Simulation summary

Crystal & Symmetry & System & Method & Remark & Result \\
\hline
CsSrCl3 & Cm & - & GW (G0W0 from PBE) & - & calculated bandgap 7.6 eV \\
ScInN2 & P4/mmm & (110) surface, 6.8 Å film & GGA-PBEsol & - & surface formation energy 1.1 J m-2 \\
Zr$_{2}$CN & Pmmm & +3% biaxial strain in the (100) plane ({110} of the parent cubic lattice) & LDA & - & average DOS within approximately ±0.4 eV of the Fermi level 0.257 states/eV per atom \\
tungsten trisulfide & P4/ncc & - & rev-vdW-DF2 & - & volume 24 A^3/atom \\
Nb$_{2}$As$_{3}$P & C2/m & - & MACE-MPA-0 (machine-learned potential) & - & volume 18 A^3/atom \\
HfZrTi$_{2}$O$_{8}$ & I-4 & - & r2SCAN+rVV10 & doubtful: it includes the strain energy of another functional's geometry & enthalpy of mixing ΔH$_{mix}$ from the I-42m end members HfZr$_{3}$O$_{8}$ and HfTi$_{3}$O$_{8}$ -50.42 meV per atom \\
gallium dichloride(001) slab & Pnna & film 9.5 angstroms in thickness & WC & - & CBM depth below vacuum 3.0 eV \\
NaBeSb & P6$_{3}$/mmc & substitutional B impurity at the Be site, (0001)-oriented, in-plane biaxial strain of -1.6%, 1 of 8 sites doped & PBEsol+D3 & doubtful: the moment doesn't fit the electron count, so bands are partly filled on this k-mesh & total spin moment m$_{s}$ of the cell 0.778 Bohr magnetons; maximum spin magnetic moment on a single atom 0.065 Bohr magnetons \\
Ga$_{4}$AlN$_{3}$P$_{2}$(11-20) slab & R3m & film 6.8 angstroms in thickness & GGA-PBEsol & - & mean nearest-neighbour distance 2.004 Å; film thickness t from the outermost nuclear positions 6.510 Å; closest atom–atom distance 1.810 Å \\
GeSi2N4 & P21/m & Ga substituting for Ge, 1 in 4 & revPBE+D3 & doubtful: the moment doesn't fit the electron count, so bands are partly filled on this k-mesh & total spin moment m$_{s}$ of the cell 0.684 Bohr magnetons; maximum spin magnetic moment on a single atom 0.193 Bohr magnetons \\
CoAgAl$_{2}$(110) slab & P4/mmm & film 6.0 angstroms in thickness & LDA & - & net spin moment 0.0 μ_B/atom \\
RuOCl$_{2}$ & - & freestanding sheet, biaxially strained in-plane by -1% & LDA+U & - & average DOS within approximately ±0.4 eV of the Fermi level 0.261 states/eV per atom \\